Computed values

## AlCu$_2$TeSe$_2$ (space group #8), $\mathrm{P_{Te}}$ defect, substitution level 1/6
r²SCAN+rVV10 results
remark: doubtful: it includes the strain energy of another functional's geometry
substitution energy E$_{sub}$: 0.69 eV

## Cu$_5$Pd$_5$B$_2$ (space group #216), $\mathrm{Ga_{B}}$ defect, substitution level 1/4
r2SCAN meta-GGA results
substitution energy E$_{sub}$: -0.06 eV

## wurtzite-stannite CdCu$_2$SiSe$_4$, $\mathrm{As_{Cu}}$ defect, substitution level 1/8
DFT (PBEsol) results
substitution energy E$_{sub}$: 2.05 eV

## Ag$_3$PSe$_4$ (space group #31), $\mathrm{Al_{Ag}}$ defect (site 2 of 2), substitution level 1/12
HSE06 hybrid DFT results
remark: doubtful: it includes the strain energy of another functional's geometry
substitution energy E$_{sub}$: -0.41 eV

## CuAl2-type NiTa$_2$, $\mathrm{Bi_{Ta}}$ defect, substitution level 1/16
r²SCAN+SOC results
substitution energy E$_{sub}$: 1.91 eV

## Ti2Sn3Se10 (space group P-1), Ge substituting for Sn (site 2 of 2), 1 in 6
rVV10 results
substitution energy E$_{sub}$: 0.49 eV

## Y2Pt3PdGa4 (space group C222), Ge substituting for Ga (site 2 of 3), 1 in 12
DFT (PBEsol) results
substitution energy E$_{sub}$: 0.12 eV

## Ni$_6$Co$_3$Fe$_2$Mn (space group #10), $\mathrm{Mo_{Fe}}$ defect, substitution level 1/4
DFT (PBEsol) results
substitution energy E$_{sub}$: 0.08 eV